Simulation summary

cubic CsFeO<sub>2</sub> by r2SCAN+U with independent particles and r2SCAN+U's gap => Abbe value 13.9, polarization anisotropy of the absorption onset 0.00 eV, IPA optical dielectric constant 3.85, linear absorption coefficient at a wavelength of 589 nm 0.00 per μm, photovoltaic efficiency limit for an absorber thickness of 30 nm 0.0 %
Na<sub>3</sub>Ga<sub>3</sub>Te<sub>2</sub>O<sub>12</sub> in #230 by r2SCAN with independent particles and HSE06's gap => Abbe value 37.7
ordered Mg<sub>0.75</sub>Cd<sub>0.25</sub>Te in #215 by r2SCAN+rVV10 with independent particles and HSE06's gap => Abbe value 9.4
scheelite-type SrMoO<sub>4</sub> by r2SCAN with independent particles and HSE06's gap => Abbe value 31.4, polarization anisotropy of the absorption onset 0.10 eV, IPA optical dielectric constant 3.91, photovoltaic efficiency limit for an absorber thickness of 500 nm 0.0 %, linear absorption coefficient at a wavelength of 589 nm 0.00 per μm
Ga8GeO14 in Pmc21 by r2SCAN with independent particles and HSE06's gap => Abbe value 37.1, polarization anisotropy of the absorption onset 0.15 eV, IPA optical dielectric constant 3.07, photovoltaic efficiency limit for an absorber thickness of 500 nm 0.3 %, linear absorption coefficient at a wavelength of 589 nm 0.00 per μm
La<sub>2</sub>Zr<sub>2</sub>O<sub>5</sub>Se<sub>2</sub> in #139 by r2SCAN with independent particles and HSE06's gap => Abbe value 16.7, polarization anisotropy of the absorption onset 0.71 eV, IPA optical dielectric constant 5.24, photovoltaic efficiency limit for an absorber thickness of 500 nm 2.8 %, linear absorption coefficient at a wavelength of 589 nm 0.00 per μm
monoclinic Ga<sub>2</sub>O<sub>3</sub> by r2SCAN with independent particles and HSE06's gap => Abbe value 42.6, polarization anisotropy of the absorption onset 0.66 eV, IPA optical dielectric constant 3.47, photovoltaic efficiency limit for an absorber thickness of 500 nm 0.0 %, linear absorption coefficient at a wavelength of 589 nm 0.00 per μm; vs lab value: electronic permittivity = 3.6 (β)
perovskite GdScO<sub>3</sub> by r2SCAN with independent particles and HSE06's gap => Abbe value 45.8, polarization anisotropy of the absorption onset 0.19 eV, IPA optical dielectric constant 4.08, photovoltaic efficiency limit for an absorber thickness of 30 nm 0.0 %, linear absorption coefficient at a wavelength of 589 nm 0.00 per μm
LuBiO<sub>3</sub> in #161 by r2SCAN with independent particles and HSE06's gap => Abbe value 24.9, polarization anisotropy of the absorption onset 0.00 eV, IPA optical dielectric constant 4.59, photovoltaic efficiency limit for an absorber thickness of 500 nm 0.0 %, linear absorption coefficient at a wavelength of 589 nm 0.00 per μm
Sr<sub>2</sub>GaTaO<sub>6</sub> in #87 by r2SCAN with independent particles and HSE06's gap => Abbe value 40.6, polarization anisotropy of the absorption onset 0.06 eV, IPA optical dielectric constant 3.96, photovoltaic efficiency limit for an absorber thickness of 500 nm 0.0 %, linear absorption coefficient at a wavelength of 589 nm 0.00 per μm
BaGa<sub>2</sub>GeS<sub>6</sub> in #1 by r2SCAN with independent particles and HSE06's gap => Abbe value 17.9, polarization anisotropy of the absorption onset 0.10 eV, IPA optical dielectric constant 5.30, photovoltaic efficiency limit for an absorber thickness of 500 nm 0.0 %, linear absorption coefficient at a wavelength of 589 nm 0.00 per μm
double perovskite Ba2NiMoO6 in Fm-3m by r2SCAN+U with independent particles and r2SCAN+U's gap => Abbe value 8.4, IPA optical dielectric constant 5.79, linear absorption coefficient at a wavelength of 589 nm 0.00 per μm, photovoltaic efficiency limit for an absorber thickness of 30 nm 2.28 %
chalcopyrite AgAlS<sub>2</sub> by r2SCAN with independent particles and HSE06's gap => Abbe value 18.4, polarization anisotropy of the absorption onset 0.27 eV, IPA optical dielectric constant 5.10
ordered In<sub>1.5</sub>Ga<sub>0.5</sub>O<sub>3</sub> in #148 by r2SCAN+rVV10 with independent particles and HSE06's gap => Abbe value 26.0, polarization anisotropy of the absorption onset 0.09 eV, IPA optical dielectric constant 3.88, photovoltaic efficiency limit for an absorber thickness of 500 nm 0.9 %, linear absorption coefficient at a wavelength of 589 nm 0.00 per μm
PbZr<sub>3</sub>O<sub>4</sub>F<sub>6</sub> in #225 by r2SCAN with independent particles and HSE06's gap => Abbe value 40.9, polarization anisotropy of the absorption onset 0.00 eV, IPA optical dielectric constant 3.84, photovoltaic efficiency limit for an absorber thickness of 500 nm 0.0 %, linear absorption coefficient at a wavelength of 589 nm 0.00 per μm
SrSn<sub>3</sub>O<sub>2</sub>F<sub>10</sub> in #12 by r2SCAN with independent particles and HSE06's gap => Abbe value 63.9, polarization anisotropy of the absorption onset 0.54 eV, IPA optical dielectric constant 2.34, photovoltaic efficiency limit for an absorber thickness of 500 nm 0.0 %, linear absorption coefficient at a wavelength of 589 nm 0.00 per μm
Cs<sub>2</sub>NaNbSe<sub>4</sub> in #70 by r2SCAN+rVV10 with independent particles and HSE06's gap => Abbe value 8.0, polarization anisotropy of the absorption onset 0.22 eV, IPA optical dielectric constant 4.39, photovoltaic efficiency limit for an absorber thickness of 500 nm 4.3 %, linear absorption coefficient at a wavelength of 589 nm 0.00 per μm
Ga3O3N in R-3m by r2SCAN+rVV10 with independent particles and HSE06's gap => Abbe value 37.6, polarization anisotropy of the absorption onset 0.24 eV, IPA optical dielectric constant 4.05, photovoltaic efficiency limit for an absorber thickness of 500 nm 0.0 %, linear absorption coefficient at a wavelength of 589 nm 0.00 per μm
zircon-type GdVO<sub>4</sub> by r2SCAN+U with independent particles and r2SCAN+U's gap => Abbe value 17.0, polarization anisotropy of the absorption onset 0.13 eV, IPA optical dielectric constant 4.65, linear absorption coefficient at a wavelength of 589 nm 0.00 per μm, photovoltaic efficiency limit for an absorber thickness of 50 nm 0.1 %
Bi<sub>2</sub>(SO<sub>4</sub>)<sub>3</sub> in #148 by r2SCAN with independent particles and HSE06's gap => Abbe value 38.9, polarization anisotropy of the absorption onset 0.00 eV, IPA optical dielectric constant 2.77, photovoltaic efficiency limit for an absorber thickness of 500 nm 0.0 %, linear absorption coefficient at a wavelength of 589 nm 0.00 per μm
Ba2Sc2O5 in Ima2 by r2SCAN with independent particles and HSE06's gap => Abbe value 34.1, polarization anisotropy of the absorption onset 0.31 eV, IPA optical dielectric constant 3.77, photovoltaic efficiency limit for an absorber thickness of 500 nm 0.0 %, linear absorption coefficient at a wavelength of 589 nm 0.00 per μm
hexagonal InGaO<sub>3</sub> in #194 by r2SCAN+rVV10 with independent particles and HSE06's gap => Abbe value 30.8, polarization anisotropy of the absorption onset 0.58 eV, IPA optical dielectric constant 3.75, photovoltaic efficiency limit for an absorber thickness of 500 nm 0.7 %, linear absorption coefficient at a wavelength of 589 nm 0.00 per μm
Gd2Mo3O12 in C2/c by r2SCAN with independent particles and HSE06's gap => Abbe value 26.3, polarization anisotropy of the absorption onset 0.02 eV, IPA optical dielectric constant 4.50, photovoltaic efficiency limit for an absorber thickness of 30 nm 0.0 %, linear absorption coefficient at a wavelength of 589 nm 0.00 per μm
rock-salt MgS by r2SCAN with independent particles and HSE06's gap => Abbe value 24.1, polarization anisotropy of the absorption onset 0.00 eV, IPA optical dielectric constant 5.05, photovoltaic efficiency limit for an absorber thickness of 500 nm 0.0 %, linear absorption coefficient at a wavelength of 589 nm 0.00 per μm; vs lab value: electronic permittivity = 5.1 (rock salt)
rock-salt CaO in Fm-3m by r2SCAN with independent particles and HSE06's gap => Abbe value 43.2, polarization anisotropy of the absorption onset 0.00 eV, IPA optical dielectric constant 3.30, photovoltaic efficiency limit for an absorber thickness of 500 nm 0.0 %, linear absorption coefficient at a wavelength of 589 nm 0.00 per μm; vs lab value: electronic permittivity = 3.33 (rocksalt)
SrGe(BO<sub>3</sub>)<sub>2</sub> in #148 by r2SCAN with independent particles and HSE06's gap => Abbe value 68.0, polarization anisotropy of the absorption onset 0.22 eV, IPA optical dielectric constant 2.92, photovoltaic efficiency limit for an absorber thickness of 500 nm 0.0 %, linear absorption coefficient at a wavelength of 589 nm 0.00 per μm
KTaO3 in Pm-3m by r2SCAN with independent particles and HSE06's gap => Abbe value 22.0, polarization anisotropy of the absorption onset 0.00 eV, IPA optical dielectric constant 4.45, photovoltaic efficiency limit for an absorber thickness of 500 nm 0.0 %, linear absorption coefficient at a wavelength of 589 nm 0.00 per μm; vs lab value: electronic permittivity = 4.592
Ca<sub>2</sub>BiO<sub>2</sub>(AsO<sub>4</sub>) in #36 by r2SCAN with independent particles and HSE06's gap => Abbe value 33.5, polarization anisotropy of the absorption onset 0.92 eV, IPA optical dielectric constant 3.53, photovoltaic efficiency limit for an absorber thickness of 500 nm 0.0 %, linear absorption coefficient at a wavelength of 589 nm 0.00 per μm
InAlSeS<sub>2</sub> in #169 by r2SCAN+rVV10 with independent particles and HSE06's gap => Abbe value 12.6, polarization anisotropy of the absorption onset 0.20 eV, IPA optical dielectric constant 5.69, linear absorption coefficient at a wavelength of 589 nm 0.00 per μm
LiGaS<sub>2</sub> in #33 by r2SCAN with independent particles and HSE06's gap => Abbe value 21.4, polarization anisotropy of the absorption onset 0.18 eV, IPA optical dielectric constant 4.62, photovoltaic efficiency limit for an absorber thickness of 500 nm 0.0 %, linear absorption coefficient at a wavelength of 589 nm 0.00 per μm
Mn<sub>4</sub>Ta<sub>2</sub>O<sub>9</sub> in #165 by r2SCAN with independent particles and HSE06's gap => Abbe value 24.7, polarization anisotropy of the absorption onset 0.14 eV, IPA optical dielectric constant 4.45, photovoltaic efficiency limit for an absorber thickness of 30 nm 0.0 %, linear absorption coefficient at a wavelength of 589 nm 0.00 per μm
Mg<sub>3</sub>NiO<sub>4</sub> in #221 by r2SCAN+U with independent particles and r2SCAN+U's gap => Abbe value 22.9, polarization anisotropy of the absorption onset 0.00 eV, IPA optical dielectric constant 3.59, linear absorption coefficient at a wavelength of 589 nm 0.00 per μm, photovoltaic efficiency limit for an absorber thickness of 50 nm 0.0 %